SCAN predicts that PtPdZn [No. 107] has a DOS within ~0.2 eV of EF of 0.362 states/eV per atom and an average electron speed at the Fermi level of 8.539 10⁵ m/s. LAK predicts that Pd2PtSn [P4/mmm] (-3% biaxial strain in the (001) plane) (remark: doubtful: the average over energy may be far from the value at the Fermi level itself, and can even change the other way) has a DOS within ~0.2 eV of EF of 0.224 states/eV per atom. HSE06 predicts that ZrZnAl2 [No. 123] has a DOS within ~0.2 eV of EF of 0.203 states/eV per atom. LDA predicts that SnCu [No. 166] has a DOS within ~0.2 eV of EF of 0.351 states/eV per atom and a structural energy difference relative to the P63/mmc form of 198.8 meV/atom. WC gives CaNi2Si [R-3m] a DOS within ~0.2 eV of EF of 0.580 states/eV per atom and an average electron speed at the Fermi level of 5.301 10⁵ m/s. r2SCAN gives WMoRu5Cu [No. 38] a DOS within ~0.2 eV of EF of 0.757 states/eV per atom. HSE06 predicts that Cd3SnS2Se2 [No. 65] has a DOS within ~0.2 eV of EF of 0.088 states/eV per atom. r2SCAN+SOC gives Ti6InBi [P-6m2] a DOS within ~0.2 eV of EF of 1.120 states/eV per atom.